Computed values

crystal & system & theory & remark & Se 3d5/2 core-level shift with respect to Se bound to 2 H atoms in gaseous H2Se [eV] & initial-state Se 3d5/2 chemical shift referenced to Se bonded to 2 H atoms in the free H2Se molecule [eV] & final-state component ΔE_final of the Se 3d5/2 shift from Se bonded to 2 H in H2Se gas [eV] \\
\hline
clean (-111) face of ZrO2 in the monoclinic phase & Se atom (in HSe; bonded to H, and to 2 Zr of the surface) of reacted H2Se (split into HSe (on Zr) and H (on O)), adsorption density 0.75 nm⁻² & r2SCAN ΔSCF on r2SCAN+rVV10 geometries & not checked against measurements; other products may be lower & -3.22 & -0.85 & -2.37 \\